First-principles data

Formula & Symmetry & System & Functional & Remark & Result \\
\hline
Sc4ZrN4 & R-3m & - & r²SCAN & - & V/N 13.1 A^3/atom \\
CuIr$_2$KS$_4$ & P$\bar{3}$m1 & - & HSE06 & - & V/N 19.2 A^3/atom \\
GaAsO4 & P2/c & - & r2SCAN+rVV10 & - & effective mass of electrons 0.41 m_e \\
MnZn5Sn5SiSb3As9 & P1 & - & r2SCANh & - & maximum local moment m$_{max}$ 4.28 μB; volume magnetization μ$_{0M}$ 0.00 T \\
Bi$_3$La$_6$RhSe$_2$ & C2/m & - & r²SCAN & the magnetic order is undecided & magnetic moment per atom 0.15 μB/atom \\
O$_{12}$Te$_2$Ti$_3$ & P321 & - & HSE06 & - & calculated E$_g$ (direct) 3.70 eV; calculated band gap with SOC 3.69 eV \\
BaSi4O9 & P-6c2 & interstitial H & r2SCAN, against HSE06's band edges & - & donor level below the CBM 2.10 eV; deepest defect level measured from the nearest band edge 2.10 eV; acceptor level position above E$_v$ 4.09 eV; defect formation energy of the +1 hydrogen interstitial at the valence band edge with respect to gaseous H$_2$ -1.57 eV \\
NiOsTa$_6$ (201) surface & Pm$\bar{3}$ & spin polarisation off & r²SCAN & - & surface formation energy 3.01 J m⁻² \\
Li3CuO2 & P42/mcm & - & r²SCAN & - & magnetic moment per atom 0.00 μB/atom \\
Pt$_2$SnTl$_3$ & Pn$\bar{3}$m & - & r²SCAN & - & formation energy from the elements -0.20 eV/atom \\
HgMg$_3$Se$_4$ & P$\bar{4}$3m & - & DD-r2SCANH with spin-orbit coupling & - & lowest direct band-to-band transition energy minus band gap in DD-r2SCANH 0.00 eV \\
BiPt$_7$Si$_2$ & I4/mmm & - & r²SCAN & - & V/N 16.4 A^3/atom \\